## CrMo2VO6 (R3), neutral vacant vanadium site (Va_V), 40-atom cell
DFT (PBEsol) results
mean outward shift of the defect site's first shell of neighbours: 0.070 Å
largest shift of a host atom: 0.179 Å

## PdTa2S6 (C2/m), Ge substituting for S (Ge_S) (site 3 of 3), 1 in 18
DFT-LDA results
remark: doubtful: it includes the strain energy of another functional's geometry
substitution energy: 2.36 eV

## Ga2Zn4La (P2/m)
r2SCAN meta-GGA results
lattice constant a: 4.235 Å
lattice constant b: 4.205 Å
lattice constant c: 7.373 Å
density: 7.125 g/cm³
mean distance to the nearest neighbour: 2.638 Å
mean distance from La to its 16 nearest neighbours: 3.328 Å

## NiZr4S8 (C2/m), (100) face, 12.5 Å film
DFT (PBEsol) results
mean distance to the nearest neighbour: 2.410 Å
distance between the film's outermost nuclei: 12.14 Å
shortest distance between two atoms: 2.288 Å

## 6H-FeBaO3, neutral vacant Ba site (Va_Ba) (site 1 of 2), 30-atom cell
r2SCAN meta-GGA results
remark: doubtful: the average over energy may be far from the value at the Fermi level itself, and can even change the other way
density of states within about 0.4 eV of the Fermi level: 0.098 states/eV per atom
spin polarisation near the Fermi level: -89.71 %

## Sc2ZrNiCu2Al3 (Amm2), neutral Zr-on-Cu antisite, 36-atom cell
r2SCAN+rVV10+SOC results
density of states within about 0.4 eV of the Fermi level: 0.651 states/eV per atom

## Sn4AgNi2 (R-3m)
r2SCAN+rVV10 results
computed band gap: 0.00 eV

## Pd2SrSi2 (I4/mmm)
AM05 results
computed band gap: 0.00 eV

## In3Pd2 (P-3m1), Ta substituting for Pd (Ta_Pd), 1 in 12
r2SCAN meta-GGA results
remark: doubtful
substitution energy: 2.94 eV

## Ni3PtSr2Ge4 (P-4m2), neutral Sr interstitial (Sr_i), 30-atom cell, from the pure elements
r2SCAN+SOC results
remark: doubtful: it includes the strain energy of another functional's geometry
formation energy: 3.70 eV

## Zr2Sn2SSe7 (P3m1)
r2SCAN+D3(BJ) results
lattice constant a: 3.786 Å
lattice constant c: 24.61 Å

## Pb5Se4Te (Immm)
DFT-LDA results
remark: doubtful: it includes the strain energy of another functional's geometry
formation energy: -0.48 eV per atom